Formula & Case & Theory & Distance between the B and F atoms that become bonded in the reaction [angstrom] & Mayer bond order (MBO) of the B–F bond created during the reaction \\
\hline
the reactant complex of the gas-phase ligand exchange InF3 + BBr3 → InBrF2 + BBr2F & singlet & ωB97X-D3(BJ) & 3.96 & 0.00 \\